DFT results

Calculations on interstitial H at the Σ7 (321)[-111] symmetric tilt grain boundary in CsCl-type NiAl (with 3.26 solute atoms per square nanometre) with r²SCAN yield a shortest H–Ni interatomic distance of 1.67 angstrom, a shortest H–Al interatomic distance of 1.98 angstrom and an additional expansion perpendicular to the boundary plane vs. the clean boundary of 0.11 angstrom.
Calculations on interstitial H in Ni2Si (space group Pnma) (another low site, H next to 3 Ni and 2 Si, 1.58 Å from the nearest ideal Ni site) with r²SCAN yield a minimum H-Ni distance of 1.69 angstrom and a minimum H-Si distance of 1.83 angstrom.
With r²SCAN, we obtain for a hydrogen interstitial (H_i) in Ni3Al (trinickel aluminide) (space group Pm-3m) (lowest-energy site, H coordinated by 6 Ni) (remark: run without spin, though r2SCAN would give the crystal moments) a minimum H-Ni distance of 1.79 angstrom and a shortest distance from H to any Ni site of the undistorted host lattice of 1.76 angstrom.
Calculations on the V_Ni–H complex in Ni3Si (trinickel silicide) (space group Pm-3m) (H at a site neighboring 5 Ni) with r²SCAN yield a minimum H-Ni distance of 1.74 angstrom and an off-center displacement of H from the vacancy at the nearest ideal Ni site of 1.52 angstrom.
Calculations on a hydrogen interstitial (H_i) in Ni (nickel) (space group Fm-3m) (FM, lowest-energy site, H coordinated by 6 Ni) with RPBE yield a minimum H-Ni distance of 1.81 angstrom and a shortest distance from H to any Ni site of the undistorted host lattice of 1.78 angstrom.
Calculations on H trapped at a vacancy of Si in NiSi (space group Pnma) (H next to 3 Ni) with r²SCAN yield a minimum H-Ni distance of 1.64 angstrom and an off-center displacement of H from the vacancy at the nearest ideal Si site of 1.06 angstrom.